Simulation summary

Within rev-vdW-DF2, the band of the Si-O stretch of OH bonded to Si (mixed with the bend of OH bonded to Si; motion of the slab's own bonds; 6 modes per cell) at the reacting site before the step La-O-H* + HfCl4 → La-O-HfCl3* + HCl (earlier: LaCp3 binds at O-H and loses Cp as CpH, then H2O replaces the grafted group's Cp with OH, releasing CpH (twice)) on (101) surface of α-cristobalite SiO2 with 4.9 Q³ silanols/nm² (cell area 1.6 nm²) (remark: not checked against measurements; other bonds also changed, which the equation doesn't show) is found to have an IR intensity per cell with the field normal to the surface of 420 km/mol.